DFT results

[PBEsol at r2SCAN's lattice] rhombohedral lanthanum aluminate, H at an interstitial site, -1 charge state, Ci symmetry: mean distance from H to 2 La neighbours (for the defect's H, 80-site cell, one k-point) = 1.949 Å